Computed values

[PET-MAD-S 1.6 (machine-learned potential)] MgHgTe2 (P3m1), (11-20) surface, 6.9 Å film: surface energy = 0.28 J m⁻²
[r2SCAN+rVV10] GeScSe (No. 129), (100)-oriented surface, 9.2 Å slab: electronic DOS in a window of about ±0.2 eV centered on the Fermi energy = 0.414 states/eV per atom
[HISS] neptunium diboride (No. 191): electronic DOS in a window of about ±0.4 eV centered on the Fermi energy = 0.268 states/eV per atom, largest atomic spin magnetic moment = 2.876 μ_B
[HSE06] CaMg₆Y₂ (No. 191): electronic DOS in a window of about ±0.2 eV centered on the Fermi energy = 0.698 states/eV per atom
[r²SCAN] Sc2RuNi (Fm-3m), (110) surface, 4.4 Å film: electron work function = 3.69 eV
[rev-vdW-DF2] Cl₆MnRh (No. 5): average volume per atom = 22.2 Å3/atom
[r2SCAN+SOC] AlTiZr₂ (No. 225): magnetic moment per atom = 0.61 μ_B/atom
[PBEsol] Y4PdZn2Al (R-3m): electronic DOS in a window of about ±0.2 eV centered on the Fermi energy = 0.626 states/eV per atom, G_H = 34.60 GPa, modulus of elasticity (Hill average) = 89.87 GPa, C11 = 124.6 GPa, C12 = 55.59 GPa, C13 = 41.74 GPa
[PBEsol] CGe₆Si (No. 160), (112̄0)-oriented surface, 3.8 Å slab: surface energy = 0.65 J m⁻²
[GW (G₀W₀@r2SCAN)] PbSnS2 (P21/c), sheet, 1 layer: theoretical energy band gap = 2.76 eV; vs measured: bulk PbSnS2 (Pnma): optical gap = 1.05 eV
[r²SCAN] Ba₄BrSbSe₂ (No. 139), P incorporated on the Se sublattice, substituted fraction x = 1/8: unit-cell edge length a = 6.774 Å, c = 13.64 Å, avg. dopant–NN distance (6 neighbors) = 3.292 Å, change in average atomic volume = -0.582 %
[HSE06] Co8NiB2Si4 (I-42m), neutral Co-on-B antisite, 30-atom cell, from the pure elements (remark: doubtful: it includes the strain energy of another functional's geometry): ΔE_f = -3.97 eV
[r2SCAN+rVV10] C₅Ti₃V₂ (No. 12), (010)-oriented surface, 6.3 Å slab: electronic DOS in a window of about ±0.2 eV centered on the Fermi energy = 0.291 states/eV per atom
[LDA] lead sulphide (No. 194), (112̄0)-oriented surface, 10.2 Å slab (remark: doubtful: it includes the strain energy of another functional's geometry): surface energy = 0.56 J m⁻²
[PET-MAD-S 1.6+D3(BJ) (machine-learned potential)] Cd₄HgS₄Se (No. 8): average volume per atom = 25.8 Å3/atom
[vdW-DF] AgAl₃Ti₂ (No. 156), neutral Al antisite on the Ag site, supercell size: 24 atoms, reference: pure elements (remark: doubtful: it includes the strain energy of another functional's geometry): ΔE_f = 0.09 eV
[r²SCAN] B2PAs (I-42d), (110) surface, 6.6 Å film: theoretical direct band gap = 1.259 eV
[HSEsol] InNi₈Sc₃ (No. 156): electronic DOS in a window of about ±0.4 eV centered on the Fermi energy = 0.453 states/eV per atom
[r2SCAN+SOC] MgMoRh₂ (No. 123): electronic DOS in a window of about ±0.4 eV centered on the Fermi energy = 0.630 states/eV per atom
[r2SCAN+D3(BJ)-ATM] O₈Sn₃Sr₂ (No. 12), (110)-oriented surface, 5.6 Å slab: electron affinity = 2.98 eV
[r²SCAN] AgBGeO₄ (No. 82), (100)-oriented surface, 12.1 Å slab: ionization potential (IP) = 5.42 eV
[PBEsol] Ir₄Zr₃ (No. 148), Mn incorporated on the Ir sublattice (14-fold site), substituted fraction x = 1/16: electronic DOS in a window of about ±0.4 eV centered on the Fermi energy = 0.664 states/eV per atom, spin polarization near the Fermi level = -4.00 %, net magnetic moment of the simulation cell (spin only) = 4.496 μ_B, largest atomic spin magnetic moment = 3.727 μ_B
[r2SCAN+D3(BJ)] Hf4SnS3Se7 (P3m1): theoretical max. energy gap near E_F = 0.565 eV, theoretical occupied-unoccupied gap = 0.565 eV
[PBEsol] NpO₄Se₄Th₃ (No. 107): magnetic moment per atom = 0.25 μ_B/atom